crystal & symmetry & case & method & remark & energy of formation [eV] \\
\hline
NbP & I4$_1$md & neutral niobium vacancy defect, P-rich case, periodic cell with 36 atoms & r²SCAN & doubtful: it includes the strain energy of another functional's geometry & 2.44 \\